Simulation summary

| Formula | System | Method | Remark | Result |
|---|---|---|---|---|
| a free-standing (111) film of 2 cation layers cut from monoclinic (P21/c) Hf0.5Zr0.5O2 | Hf and Zr in alternate planes, bare | HSE06 on r2SCAN+rVV10 geometries | not checked against measurements; the k-mesh can miss a band edge | electron affinity (EA) based on the bulk conduction band edge, averaged over the top and bottom surfaces 2.62 eV |
| free-standing (011) slab of polar orthorhombic (Pca21) ZrO2 with 8 cation layers | polar axis c, at -3% biaxial strain, with 1 × (OH⁻ added on the positive face and H⁺ added on the negative face) per 36 Å² cell | r2SCAN+rVV10 | not checked against measurements; it may have no barrier to the lower form; sensitive to the arrangement of H; only metastable; the k-mesh can miss a band edge | bulk-referenced electron affinity (positive polarization face) 2.81 eV; EA (bulk band edge, negative polar face) 1.78 eV |
| free-standing (111) slab of polar orthorhombic (Pca21) HfO2 with 8 cation layers | polar axis c, with 1 × (F⁻ added on the positive face and O replaced by F on the negative face) per 45 Å² cell | one-shot HSE06 on r2SCAN+rVV10 orbitals and geometries | not checked against measurements; the k-mesh can miss a band edge | bulk-referenced electron affinity (positive polarization face) 2.56 eV; EA (bulk band edge, negative polar face) 1.71 eV |